Computed values

1. Y8SbTe4Se3 [R-3m, No. 166]: r2SCAN+rVV10 volume-specific absorption cross-section σ_abs/V of a small sphere in H₂O (400–700 nm) 24 μm²/μm³, volume-specific absorption cross-section σ_abs/V of a small sphere in H₂O (700–1350 nm) 13 μm²/μm³
2. scandium titanium carbide (Sc2Ti2C3) [C2/m, No. 12]: r2SCAN meta-GGA volume-specific absorption cross-section σ_abs/V of a small sphere in H₂O (400–700 nm) 15 μm²/μm³, volume-specific absorption cross-section σ_abs/V of a small sphere in H₂O (700–1350 nm) 7.2 μm²/μm³
3. Y2Pd3Ag4 intermetallic [C2/m, No. 12]: r2SCAN meta-GGA volume-specific absorption cross-section σ_abs/V of a small sphere in H₂O (400–700 nm) 17 μm²/μm³, volume-specific absorption cross-section σ_abs/V of a small sphere in H₂O (700–1350 nm) 8.4 μm²/μm³
4. V6NiRu intermetallic [Pm-3, No. 200]: r2SCAN meta-GGA volume-specific absorption cross-section σ_abs/V of a small sphere in H₂O (400–700 nm) 10 μm²/μm³, volume-specific absorption cross-section σ_abs/V of a small sphere in H₂O (700–1350 nm) 2.3 μm²/μm³
5. TaW5 intermetallic [C2/m, No. 12]: r2SCAN meta-GGA volume-specific absorption cross-section σ_abs/V of a small sphere in H₂O (400–700 nm) 11 μm²/μm³, volume-specific absorption cross-section σ_abs/V of a small sphere in H₂O (700–1350 nm) 4.5 μm²/μm³
6. titanium tantalum aluminum carbide (TiTa3Al2C2) [P3m1, No. 156]: r2SCAN meta-GGA volume-specific absorption cross-section σ_abs/V of a small sphere in H₂O (400–700 nm) 13 μm²/μm³, volume-specific absorption cross-section σ_abs/V of a small sphere in H₂O (700–1350 nm) 5.3 μm²/μm³
7. barium tin phosphide (Ba4SnP) [P4/mmm, No. 123]: r2SCAN meta-GGA volume-specific absorption cross-section σ_abs/V of a small sphere in H₂O (400–700 nm) 13 μm²/μm³, volume-specific absorption cross-section σ_abs/V of a small sphere in H₂O (700–1350 nm) 4.4 μm²/μm³
8. La2Ni12P7 [P-6]: r2SCAN meta-GGA volume-specific absorption cross-section σ_abs/V of a small sphere in H₂O (400–700 nm) 18 μm²/μm³, volume-specific absorption cross-section σ_abs/V of a small sphere in H₂O (700–1350 nm) 6.4 μm²/μm³
9. lanthanum rhodium antimonide (La2Rh2Sb) [Immm, No. 71]: r2SCAN meta-GGA volume-specific absorption cross-section σ_abs/V of a small sphere in H₂O (400–700 nm) 12 μm²/μm³, volume-specific absorption cross-section σ_abs/V of a small sphere in H₂O (700–1350 nm) 5.8 μm²/μm³
10. Y2Rh2Au intermetallic [P4/mbm, No. 127]: r2SCAN meta-GGA volume-specific absorption cross-section σ_abs/V of a small sphere in H₂O (400–700 nm) 14 μm²/μm³, volume-specific absorption cross-section σ_abs/V of a small sphere in H₂O (700–1350 nm) 4.2 μm²/μm³
11. LaCoB [P4/nmm]: r2SCAN+rVV10 volume-specific absorption cross-section σ_abs/V of a small sphere in H₂O (400–700 nm) 19 μm²/μm³, volume-specific absorption cross-section σ_abs/V of a small sphere in H₂O (700–1350 nm) 6.7 μm²/μm³
12. niobium tin antimonide (Nb6SnSb) [Pm-3, No. 200]: r2SCAN meta-GGA volume-specific absorption cross-section σ_abs/V of a small sphere in H₂O (400–700 nm) 11 μm²/μm³, volume-specific absorption cross-section σ_abs/V of a small sphere in H₂O (700–1350 nm) 3.8 μm²/μm³
13. calcium scandium copper silicide (CaScCu2Si2) [P-3m1, No. 164]: r2SCAN meta-GGA volume-specific absorption cross-section σ_abs/V of a small sphere in H₂O (400–700 nm) 18 μm²/μm³, volume-specific absorption cross-section σ_abs/V of a small sphere in H₂O (700–1350 nm) 6.0 μm²/μm³
14. WAl intermetallic [Fd-3m, No. 227]: r2SCAN meta-GGA volume-specific absorption cross-section σ_abs/V of a small sphere in H₂O (400–700 nm) 14 μm²/μm³, volume-specific absorption cross-section σ_abs/V of a small sphere in H₂O (700–1350 nm) 4.1 μm²/μm³
15. La4AsTe2Se [P2/m, No. 10]: r2SCAN+rVV10 volume-specific absorption cross-section σ_abs/V of a small sphere in H₂O (400–700 nm) 11 μm²/μm³, volume-specific absorption cross-section σ_abs/V of a small sphere in H₂O (700–1350 nm) 23 μm²/μm³
16. Pd6Cu2Au intermetallic [Fmmm, No. 69]: r2SCAN meta-GGA volume-specific absorption cross-section σ_abs/V of a small sphere in H₂O (400–700 nm) 19 μm²/μm³, volume-specific absorption cross-section σ_abs/V of a small sphere in H₂O (700–1350 nm) 3.7 μm²/μm³
17. Ag2Zn8Al3 intermetallic [P2/m, No. 10]: r2SCAN meta-GGA volume-specific absorption cross-section σ_abs/V of a small sphere in H₂O (400–700 nm) 6.1 μm²/μm³, volume-specific absorption cross-section σ_abs/V of a small sphere in H₂O (700–1350 nm) 2.1 μm²/μm³
18. lanthanum zinc silicide (La6Zn5Si) [Cmmm, No. 65]: r2SCAN meta-GGA volume-specific absorption cross-section σ_abs/V of a small sphere in H₂O (400–700 nm) 18 μm²/μm³, volume-specific absorption cross-section σ_abs/V of a small sphere in H₂O (700–1350 nm) 4.4 μm²/μm³
19. Y4PS3 [I4/mmm, No. 139]: r2SCAN meta-GGA volume-specific absorption cross-section σ_abs/V of a small sphere in H₂O (400–700 nm) 43 μm²/μm³, volume-specific absorption cross-section σ_abs/V of a small sphere in H₂O (700–1350 nm) 5.1 μm²/μm³
20. Sr3Ag2Au4 [C2/m]: r2SCAN meta-GGA volume-specific absorption cross-section σ_abs/V of a small sphere in H₂O (400–700 nm) 29 μm²/μm³, volume-specific absorption cross-section σ_abs/V of a small sphere in H₂O (700–1350 nm) 11 μm²/μm³
21. La4CuIn intermetallic [C2/c, No. 15]: r2SCAN meta-GGA volume-specific absorption cross-section σ_abs/V of a small sphere in H₂O (400–700 nm) 20 μm²/μm³, volume-specific absorption cross-section σ_abs/V of a small sphere in H₂O (700–1350 nm) 4.1 μm²/μm³
22. La3Pd2Cu [P4/mmm]: r2SCAN meta-GGA volume-specific absorption cross-section σ_abs/V of a small sphere in H₂O (400–700 nm) 19 μm²/μm³, volume-specific absorption cross-section σ_abs/V of a small sphere in H₂O (700–1350 nm) 10 μm²/μm³
23. Sr2Mg4Zn3Al intermetallic [P-4m2, No. 115]: r2SCAN meta-GGA volume-specific absorption cross-section σ_abs/V of a small sphere in H₂O (400–700 nm) 24 μm²/μm³, volume-specific absorption cross-section σ_abs/V of a small sphere in H₂O (700–1350 nm) 3.3 μm²/μm³
24. Sc4PdIn12 intermetallic [Im-3m, No. 229]: r2SCAN meta-GGA volume-specific absorption cross-section σ_abs/V of a small sphere in H₂O (400–700 nm) 13 μm²/μm³, volume-specific absorption cross-section σ_abs/V of a small sphere in H₂O (700–1350 nm) 3.9 μm²/μm³
25. Ta6IrSb [Pm-3]: r2SCAN meta-GGA volume-specific absorption cross-section σ_abs/V of a small sphere in H₂O (400–700 nm) 10 μm²/μm³, volume-specific absorption cross-section σ_abs/V of a small sphere in H₂O (700–1350 nm) 2.9 μm²/μm³
26. Ba3Mg2In9 intermetallic [Immm, No. 71]: r2SCAN meta-GGA volume-specific absorption cross-section σ_abs/V of a small sphere in H₂O (400–700 nm) 13 μm²/μm³, volume-specific absorption cross-section σ_abs/V of a small sphere in H₂O (700–1350 nm) 4.2 μm²/μm³
27. CaCu5-type YFe5: r2SCAN meta-GGA volume-specific absorption cross-section σ_abs/V of a small sphere in H₂O (400–700 nm) 16 μm²/μm³, volume-specific absorption cross-section σ_abs/V of a small sphere in H₂O (700–1350 nm) 5.5 μm²/μm³
28. Rh2Ir intermetallic [P-3m1, No. 164]: r2SCAN meta-GGA volume-specific absorption cross-section σ_abs/V of a small sphere in H₂O (400–700 nm) 6.5 μm²/μm³, volume-specific absorption cross-section σ_abs/V of a small sphere in H₂O (700–1350 nm) 1.6 μm²/μm³
29. tetragonal pentamolybdenum trisilicide: r2SCAN meta-GGA volume-specific absorption cross-section σ_abs/V of a small sphere in H₂O (400–700 nm) 11 μm²/μm³, volume-specific absorption cross-section σ_abs/V of a small sphere in H₂O (700–1350 nm) 3.8 μm²/μm³
30. Sr4Tl2N [I41/amd]: r2SCAN meta-GGA volume-specific absorption cross-section σ_abs/V of a small sphere in H₂O (400–700 nm) 22 μm²/μm³, volume-specific absorption cross-section σ_abs/V of a small sphere in H₂O (700–1350 nm) 5.4 μm²/μm³
31. HfPd4Zn2Ga intermetallic [P4/mmm, No. 123]: r2SCAN meta-GGA volume-specific absorption cross-section σ_abs/V of a small sphere in H₂O (400–700 nm) 17 μm²/μm³, volume-specific absorption cross-section σ_abs/V of a small sphere in H₂O (700–1350 nm) 7.4 μm²/μm³
32. Nb2Ga3Al4 [C2/m]: r2SCAN meta-GGA volume-specific absorption cross-section σ_abs/V of a small sphere in H₂O (400–700 nm) 7.0 μm²/μm³, volume-specific absorption cross-section σ_abs/V of a small sphere in H₂O (700–1350 nm) 2.8 μm²/μm³